{"compound": "MnNiP4", "space_group": "P2/m", "method": "r²SCAN", "electronic DOS in a window of about ±0.2 eV centered on the Fermi energy [states/eV per atom]": 0.128}
{"compound": "ZrPtNiZn", "space_group": "I-4m2", "method": "WC", "electronic DOS in a window of about ±0.2 eV centered on the Fermi energy [states/eV per atom]": 0.640, "mean Fermi velocity ⟨vF⟩ [10⁵ m/s]": 4.530}
{"compound": "Hf2 Se4 Ta1 Te2", "space_group": "C2/m, no. 12", "method": "r2SCAN+D3(BJ)", "remark": "doubtful", "electronic DOS in a window of about ±0.2 eV centered on the Fermi energy [states/eV per atom]": 0.339}
{"compound": "Al1 Ta8", "space_group": "I4/mmm, no. 139", "method": "r²SCAN", "electronic DOS in a window of about ±0.2 eV centered on the Fermi energy [states/eV per atom]": 0.953}
{"compound": "Al1 Y2 Zn1", "space_group": "Fm3̄m, no. 225", "method": "SCAN", "electronic DOS in a window of about ±0.2 eV centered on the Fermi energy [states/eV per atom]": 0.561, "mean Fermi velocity ⟨vF⟩ [10⁵ m/s]": 4.253}
{"compound": "MgV2Rh3", "space_group": "P4/mmm", "method": "PBEsol", "electronic DOS in a window of about ±0.2 eV centered on the Fermi energy [states/eV per atom]": 1.114, "spin polarisation near the Fermi level [%]": 1.13, "VRH shear modulus G [GPa]": 78.37, "Young's modulus (Voigt–Reuss–Hill average) [GPa]": 205.5, "elastic stiffness coefficient c11 [GPa]": 291.8, "elastic stiffness coefficient c12 [GPa]": 116.6}
{"compound": "Al3 Ge2 Pd1 Sr3", "space_group": "P6̄2m, no. 189", "system": "on the lattice of Ca3PdAl3Ge2", "method": "WC", "remark": "doubtful", "electronic DOS in a window of about ±0.2 eV centered on the Fermi energy [states/eV per atom]": 0.396}
{"compound": "In2 Sb1 Te1", "space_group": "P4/mmm, no. 123", "method": "HSE06", "electronic DOS in a window of about ±0.2 eV centered on the Fermi energy [states/eV per atom]": 0.260, "mean Fermi velocity ⟨vF⟩ [10⁵ m/s]": 11.92}
{"compound": "C1 Ru1 Zr1", "space_group": "P6̄2m, no. 189", "method": "r²SCAN", "electronic DOS in a window of about ±0.2 eV centered on the Fermi energy [states/eV per atom]": 0.493}
{"compound": "Cu1 Ge4 S1 Se4", "space_group": "R3m, no. 160", "method": "PBEsol", "electronic DOS in a window of about ±0.2 eV centered on the Fermi energy [states/eV per atom]": 0.337}
{"compound": "Au3 Bi1 In1 Sn1", "space_group": "R3, no. 146", "system": "+3.6% shear strain between [11-20] and [1-100]", "method": "TM", "electronic DOS in a window of about ±0.2 eV centered on the Fermi energy [states/eV per atom]": 0.422}
{"compound": "Al1 Cu1 Mg1 Ni1", "space_group": "F4̄3m, no. 216", "system": "on the lattice of MgPtNiAl", "method": "r²SCAN", "electronic DOS in a window of about ±0.2 eV centered on the Fermi energy [states/eV per atom]": 0.361, "mean Fermi velocity ⟨vF⟩ [10⁵ m/s]": 8.686, "largest local spin magnetic moment μ_spin [μ_B]": 0.000, "Drude plasma energy ħω_p averaged over directions [eV]": 7.324, "direction-averaged ρλ [10⁻¹⁶ Ω m²]": 8.216}